DFT results

crystal & symmetry & case & functional & remark & result \\
\hline
bare Mo(110) & - & ordered monolayer of the amine C6H7N (R-NH2 → RNH2*, R = phenyl), 4.09 molecules per nm², 2 per cell & BEEF-vdW on rev-vdW-DF2 geometries & this kind of calculation missed its lab check; such changes were mostly too negative & work function shift ΔΦ on coating -1.73 eV \\
OH-terminated amorphous HfO2 (6.7 OH nm⁻²) & - & bis(ethylcyclopentadienyl)ruthenium adsorbed, surface cell area 1.19 nm², p = 10 Pa & transition-state theory on HSE06-D3(BJ)//r2SCAN+rVV10 & not checked against measurements; crowded by its periodic images; one patch of a glass that a learned potential made & log10(equilibrium coverage) of the molecularly adsorbed species at 250 °C, as a fraction of sites and with reactions neglected 0.0 \\
amorphous InGaZnO4 (cooled at 3 K/ps) & - & In atom (with a share of the trapped electrons; neighbours O at 2.14, 2.31 and 2.35 Å; nearest metal Zn at 2.77 Å; 2.56 Å from the defect) at interstitial H (charge -1; as a hydroxyl; nearest metals Ga at 2.4 Å, In at 2.6 Å, Ga at 2.7 Å, Ga at 2.9 Å and Zn at 3.1 Å) & LAK on r2SCAN geometries & such values missed their lab check, which had only other elements; a learned potential made the glass; metals trap two of the electrons, and in HSE06 such forms are almost never as stable as charge +1 & ¹¹⁵In NQCC (C_Q) -293 MHz; quadrupolar asymmetry parameter ηQ 0.61 \\
the reaction Ru(Me-amd)2* + O* → Ru(CH3NC(CH3)NCH2)(Me-amd)* + OH* on Ru(0001) & - & Me-amd: N,N'-dimethylacetamidinate & RPBE//rev-vdW-DF2 & this method puts whole depositions too far uphill & energy change of the surface reaction, each species adsorbed on its own 0.39 eV \\
W(110) with adsorbed CHCHCHCHCHCH & - & - & RPBE//rev-vdW-DF2 & the same calculation in rev-vdW-DF2 missed its lab check & formation energy relative to CH4(g) and H2(g) 5.68 eV \\
the aqueous cleavage of the Si-H bond of Si(OSiH3)(SiH3)2-H (a cluster model of silicon's native oxide) by F⁻ & - & 3 further explicit waters, etchant at 1 mol/L, associative path & r2SCAN-D4/SMD//B3LYP-D4 & this method missed its lab check & Gibbs free energy of association of the separated reactants into the reactant complex at 25 °C 20.8 kJ/mol; G_rel of the intermediate (adduct, 25 °C, separated reactants as reference) 26.8 kJ/mol; free energy of the second transition state (Si–H bond breaking and hydrogen transfer) with respect to the isolated reactants at 25 °C 70.0 kJ/mol; Gibbs free energy of the product complex relative to the separated reactants at 25 °C -47.8 kJ/mol \\
amorphous SiO2 with 4.1 OH per nm² & - & reaction O-[C4H12NSi]* + Hf(OiPr)4 → O-Hf(OiPr)3* + [C4H12NSi]OiPr (Hf(OiPr)4 = tetraisopropoxohafnium) at a full inhibitor layer of bis(dimethylamino)dimethylsilane (bound by SiMe2(NMe2)2 + H* → SiC4H12N* + C2H7N; 2.1 per nm²), 1.45 nm² cell, gas at 10 Pa & transition-state theory on optB88-vdW//r2SCAN+rVV10 & not checked against measurements; an unconfirmed saddle; one patch of a glass that a learned potential made; the slab has a lower form; with estimated vibrations & common logarithm of the forward reaction rate coefficient (per second, from the adsorbed state) at 250 °C -3.7 \\
inward diffusion of P at the Ni-terminated δ-Ni2Si(100) surface & - & axes b < a < c, 1.9 P atoms/nm², from its most stable site on the surface to that up to 2.15 Å deep & RPBE on rescaled rev-vdW-DF2 geometries & not checked against measurements; the saddle leads to a state with a displaced host atom & Ea (overall, without ZPE) 1.41 eV \\
AsGeSe & #52 & Ta interstitial (Ta_i) & HSE06 hybrid DFT & this charge state isn't settled & shortest Ta–Se bond length, q = -3 2.32 Å \\
antipolar orthorhombic (Pbca) HfO2 with Ti on 6.25% of the cation sites & - & clamped to the polar phase's (001) plane at -1% biaxial strain, in its own lowest orientation, one quasi-random Hf30Ti2O64 cell & DFT (PBEsol) & not checked against measurements & shortest cell edge in the pseudocubic setting 4.949 Å; intermediate-length cell edge in the pseudocubic setting 5.052 Å; largest of the three pseudocubic cell lengths 5.167 Å \\
otherwise hydrogen-covered silicon (111) surface & - & reaction I* + H* → HI(g) (recombinative desorption) at two neighbouring top atoms (Si-I and Si-H), surface supercell of 1.15 nm² & RPBE//r2SCAN+rVV10 & r2SCAN+rVV10 missed its lab check on barriers; no saddle was found & activation energy Ea 2.79 eV \\
clean NiSi(010) surface (indexed in Pnma with b as the shortest axis) & - & Cl atom (bonded to Si, and to Ni of the surface; one of 2 alike) of intact adsorbed SiMeCl3, adsorbed at a surface density of 0.89 × 10¹⁴ per cm² & r2SCAN ΔSCF on r2SCAN+rVV10 geometries & its lab check passed, but had no case like this; the thin slab distorts; the surface is metastable, as it has a lower form; at best metastable, as a reacted form is lower & Cl 2p3/2 core-level binding energy (CLBE, Fermi-level reference, aligned to one measured peak) 198.43 eV \\
InH(NH3) → In(NH3) + H (gas phase) & - & - & PBE0-D3(BJ)//ωB97X-D3(BJ) & not checked against measurements & bond strength (BDE, 0 K) 2.45 eV \\
gaseous RhBr⁻ & - & doublet, anion of: rhodium monobromide & PBE0-D3(BJ)//ωB97X-D3(BJ) & - & electronic energy difference E(quartet) − E(doublet) 0.06 eV \\
alpha-Al2O3 & #167 & Fe substituting for Al (Fe_Al), charge -2, spin 3/2, about C3 symmetry, nucleus: Al with 6 O at 1.89 to 1.93 Å, 2.77 Å from the atom with the most spin & PBEsol on HSE06 geometries & the isotropic part lacks core polarization & ²⁷Al isotropic hyperfine coupling constant -0.96 MHz; axial part b of the aluminum-27 hyperfine interaction (A∥ = A_iso + 2b) 0.91 MHz \\
(0001)-oriented wurtzite Al0.67Sc0.33N between shorted (111)-oriented aluminum electrodes & - & 8 cation planes thick, ordered alloy with zigzag chains of the rarer cation, fcc Al strained to fit the film, abrupt single-domain model, with 1 N added for each outermost cation at its top interface, polarized toward the top interface & PBEsol with a finer k-mesh on r2SCAN+rVV10 geometries & not checked against measurements; an electrode reconstructed; an electrode reconstructed in the reference capacitor; includes any change in the interface's reconstruction & uncorrected E_form relative to the stoichiometric interface, with the nitrogen chemical potential set by N2 at 0 K -2.09 eV per N added \\